First-principles data

According to PBEsol ΔSCF on r2SCAN+rVV10 geometries, an N atom (in C4H13N2Si; bonded to 2 C and Si) of the adsorbed product of the step SiH(NMe2)3 → SiH(NMe2)2* + NMe2* on pristine TiN(100) (θ = 0.86 nm⁻²) (remark: its lab check passed, but had no case like this; the program warned about the relaxation's electronic state; the product may have lower forms; the hole is probably overscreened in this small cell) has a core-level N 1s binding energy (from the Fermi level, calibrated to one measured line) of 399.07 eV and a core-level N 1s binding-energy shift (relative to the substrate's own line) of 1.63 eV.

At the ωB97M-V/SMD//B3LYP-D4 level, Si–N bond cleavage by aqueous H2F3⁻ in the silicon nitride cluster model Si(OH)2F-NHSiH3 (with 3 extra explicit water molecules and 1 M etchant, via an associative route) (remark: this method missed its lab check) shows an electronic energy of the reactant complex relative to the separated reactants of -58.2 kJ/mol, an electronic energy of the first transition state relative to the separated reactants (Si-F forms and H transfer) of -25.8 kJ/mol, an electronic energy of the intermediate relative to the separated reactants (adduct) of -90.2 kJ/mol, an electronic energy of the second transition state relative to the separated reactants (Si-N breaks) of -78.0 kJ/mol and an electronic energy of the product complex relative to the separated reactants of -110.2 kJ/mol.

At the DD-PBE0 on HSE06 geometries level, Mn_{In} in zinc blende indium phosphide (charge -1, spin 5/2, about Td symmetry, nucleus: P with 4 In at 2.55 to 2.57 Å, 6.43 Å from the atom with the most spin, mean of 12 alike) shows a net spin on the atom (in its Voronoi cell) of 0.007 electrons.

At the optB88-vdW on rev-vdW-DF2 geometries level, an ordered monolayer of the amine C8H19N (R-NH2 → RNH2*, R = octyl) on bare tetragonal SrTiO3(001), SrO-ended (remark: not checked against measurements; a small difference, which magnifies errors) shows a reaction energy per added molecule (on going from 3.30 to 4.95 per nm², negative if favourable) of -1.8 eV.

According to HSE06 ΔSCF on r2SCAN geometries, an O atom (of a hydroxyl; neighbours Ga at 1.99 Å (which has 5 O), Zn at 2.07 Å (5 O), Zn at 2.16 Å (3 O); H at 0.973 Å; 0.97 Å from the defect) at interstitial H (charge -1; as a hydroxyl; nearest metals Zn at 2.5 Å, Ga at 2.5 Å, Zn at 2.6 Å, Ga at 2.8 Å and Ga at 3.0 Å) in a-Ga-Zn-O (cation ratio Ga:Zn = 5:1) (remark: a learned potential made the glass; metals trap two of the electrons; without the cell's charged background, about 0.2 eV higher per unit of positive charge) has a core-level O 1s binding-energy shift (relative to its element's mean in the defect-free film) of 0.92 eV.

At the RPBE level, N diffusion along the coincidence interface of Ru(0001) with Ta-terminated WC-type TaN(0001) (16:13 coincidence cell, rotation angle 13.9°, TaN strained by 2.2% and 2.2%) (remark: the same calculation in r2SCAN missed its lab check; an idealized interface) shows an energy of the substitutional N above the most stable state of N there of 2.14 eV and an energy of the interstitial N above the most stable state of N there of 0.00 eV.

At the PW6B95-D3(BJ)//ωB97X-D3(BJ) level, the reactant complex of the gas-phase reaction MoCp2 + B(OH)(OSiH3)2 → MoH(OB(OSiH3)2)Cp2 (triplet; second reactant: a molecular model of boron's hydroxyl; surface modeled: silica) (remark: not checked against measurements) shows an enthalpy at 298 K relative to the separated reactants of -27.7 kJ/mol.

According to BEEF-vdW + harmonic transition-state theory on rescaled rev-vdW-DF2 geometries and vibrations, Si penetration into Al-terminated θ-CuAl2(001) (areal density 1.4 Si nm⁻², inward hop from the lowest-energy on-surface site to the lowest-energy site between 2.15 and 5 Å deep) (remark: not checked against measurements; rough, as the saddle is mainly a motion of other atoms; the saddle leads to a state with a displaced host atom) has a log10 of the rate constant in s⁻¹ (200 °C) of -7.9, a log10 of the rate constant in s⁻¹ (300 °C) of -4.4 and a log10 of the rate constant in s⁻¹ (400 °C) of -1.8.

According to transition-state theory with Eckart tunneling on PBE0-D3(BJ)//ωB97X-D3(BJ), the gas-phase oxidative addition Ir(CH2CHCH2)(CO)2 + CH4 → IrH(CH2CHCH2)(CH3)(CO)2 (remark: the same calculation in ωB97M-V missed its lab check on rates; may be far slower at low pressure) has a log10 of the rate constant in cm³ molecule⁻¹ s⁻¹ (100 °C, high-pressure limit) of -31.1, a log10 of the rate constant in cm³ molecule⁻¹ s⁻¹ (200 °C, high-pressure limit) of -27.3, a log10 of the rate constant in cm³ molecule⁻¹ s⁻¹ (300 °C, high-pressure limit) of -24.7 and a log10 of the rate constant in cm³ molecule⁻¹ s⁻¹ (400 °C, high-pressure limit) of -22.9.

According to r2SCAN ΔSCF on HSE06 geometries, an O atom (bonded to 1 W at 1.77 Å and 1 Zn at 2.22 Å with an angle of 101°; bonded to the added W; 6.4 Å into the amorphous In3GaZn2O8 from the other interface) at W on In's site with added H (charge +4; 7.1 Å into the amorphous In3GaZn2O8 from the interface) in a stack of amorphous Al2O3 on an amorphous In3GaZn2O8 substrate (remark: atoms' shifts narrowly missed their lab check; one small model of the interface; includes a wider rearrangement of the stack) has a core-level O 1s binding-energy shift (relative to the mean line inside the amorphous In3GaZn2O8 without the defect) of 1.35 eV.

At the optB88-vdW//rev-vdW-DF2 level, the decomposition of chemisorbed or physisorbed CoI2 to surface-bound CoI and I on Co/Si-terminated CoSi2(110) (remark: the same calculation in rev-vdW-DF2 missed its lab check; DFT didn't follow the whole path) shows an activation barrier from the adsorbed reactant of 0.13 eV.

At the HSE06 at r2SCAN's lattice level, a B_{Al}-N_{i} pair in w-aluminum nitride (charge +2, Cs symmetry, local vibrational mode: the 3rd highest of 5) shows a harmonic wavenumber of 996 cm-1.

At the HSE06 on r2SCAN geometries level, an O atom (bonded to 3 In and 1 Zn at 2.09 to 2.20 Å) in a-In-Zn-O (cation ratio In:Zn = 2:1) (quenched sample no. 3, free of defects) (remark: such values missed their lab check; a learned potential made the glass) shows a quadrupole coupling C_Q of ¹⁷O of 3.51 MHz.

According to ωB97M-V//ωB97X-D3(BJ), the gas-phase ligand exchange SiHCl2CH3 + Al(CH3)3 → SiCl2(CH3)2 + AlH(CH3)2 (remark: not checked against measurements) has a reaction enthalpy at 298 K of -15.0 kJ/mol, a Gibbs energy of reaction at 100 °C and 1 bar of -12.9 kJ/mol, a Gibbs energy of reaction at 200 °C and 1 bar of -12.7 kJ/mol, a Gibbs energy of reaction at 300 °C and 1 bar of -12.7 kJ/mol and a Gibbs energy of reaction at 400 °C and 1 bar of -12.7 kJ/mol.

At the HSE06-D3(BJ)//r2SCAN+rVV10 level, the reaction SiCl3* → SiCl2* + Cl* (decomposition of an adsorbed fragment; the group's Cl moves to a surface Ge atom that is two bonds from its site, and its Si atom bonds to a surface Ge atom that is two bonds from its site) at the two atoms of one dimer (Ge-SiCl3 and Ge-Cl) on otherwise bare Ge(001)-(2×1) (lateral cell area of 2.56 nm²) (remark: r2SCAN+rVV10 missed its lab check on barriers; a state with two lone dangling bonds may have a lower, spin-polarized form; the saddle may be that of another motion) shows an activation barrier (largest rise from a minimum to a saddle) of 1.26 eV and a reverse barrier (largest rise from a minimum to a saddle) of 0.77 eV.

At the ωB97M-V//ωB97X-D3(BJ) level, the gas-phase protolysis Ru(acac)3 + HI → Ru(acac)2I + Hacac (Hacac: acetylacetone (enol), acac: acetylacetonate) (remark: this method missed its lab check on transition metals' reaction enthalpies) shows a reaction enthalpy at 298 K of 47.7 kJ/mol, a Gibbs energy of reaction at 100 °C and 1 bar of 28.4 kJ/mol, a Gibbs energy of reaction at 200 °C and 1 bar of 23.0 kJ/mol, a Gibbs energy of reaction at 300 °C and 1 bar of 17.8 kJ/mol and a Gibbs energy of reaction at 400 °C and 1 bar of 12.6 kJ/mol.

At the PBEsol level, the Ag impurity on the (111) surface of cubic cobalt (Fm-3m) (hcp-site silver adatoms on the 11.3 Å wide terraces of non-reconstructed vicinal (332), spaced 7.3 Å apart parallel to the close-packed B step with triangular microfacets) shows a height above the unrelaxed terrace of 2.08 Å and a shortest Ag-Co distance of 2.56 Å.

At the RPBE on r2SCAN geometries level, Mg_{Si} in orthorhombic rhodium silicide (Pnma) (remark: not checked against measurements) shows a solution energy (against bulk Mg and bulk Si) of 1.37 eV.

According to RPBE on r2SCAN geometries, titanium diffusion by exchange with a vacancy in cubic ruthenium monosilicide (Pm-3m) (Si-site substitutional–vacancy pair, vacancy also on the Si site) (remark: not checked against measurements) has a solute-vacancy binding energy (positive if they attract) of 0.15 eV.

According to r2SCAN, interstitial fluorine at the 30° Shockley partial with an gallium core in cubic gallium antimonide (F-43m) (Burgers vector 1/6⟨112⟩, line along ⟨110⟩, glide plane (111), core structure: glide set, with its core atoms paired along the line, one defect per 17.3 Å of line) (remark: this method missed its lab check in Si; includes the potential of a charged line, which depends on the cell) has a binding energy to the dislocation (positive if they attract, Fermi level 0.09 eV above the valence band) of 1.52 eV and a binding energy to the dislocation (positive if they attract, Fermi level 0.36 eV above the valence band) of 0.98 eV.

At the ωB97M-V//ωB97X-D3(BJ) level, the gas-phase protolysis Pt(MeCp)(CH3)3 + HBr → Pt(MeCp)(CH3)2Br + CH4 (remark: this method missed its lab check on activation energies) shows a transition-state enthalpy at 298 K (relative to the separated reactants, singlet path, step 1 of 2) of 87.7 kJ/mol.

At the RPBE at r2SCAN's lattice level, an As_{Si}-S_{Si} pair in diamond cubic silicon (+1 charge state, C_3v configuration) shows a mean distance from S to 3 Si neighbours (for the defect's S, 64-site cell, one k-point) of 2.290 Å.

At the PBEsol on r2SCAN geometries level, Y substituting for Ti in amorphous Ti38B25N37 (mean value over the sites sampled) (remark: not checked against measurements; a learned potential made the glass) shows a substitution energy (against bulk Y and bulk Ti) of 0.96 eV.

At the PBE0-D3(BJ)/SMD//B3LYP-D4 level, the aqueous cleavage of the Ge-N bond of GeF3-NH2 (a cluster model of the oxidised surface of a nitride of Ge) by HF (3 further explicit waters, etchant at 1 mol/L, associative path) (remark: this method missed its lab check) shows a Gibbs energy of the reactant complex relative to the separated reactants (25 °C) of 26.1 kJ/mol, a Gibbs energy of the first intermediate relative to the separated reactants (adduct, 25 °C) of -22.2 kJ/mol, a Gibbs energy of the second transition state relative to the separated reactants (2 H transfers, 25 °C) of -21.4 kJ/mol, a Gibbs energy of the second intermediate relative to the separated reactants (adduct, 25 °C) of -46.1 kJ/mol, a Gibbs energy of the third transition state relative to the separated reactants (Ge-O forms, 25 °C) of -33.4 kJ/mol and a Gibbs energy of the third intermediate relative to the separated reactants (adduct, 25 °C) of -90.9 kJ/mol.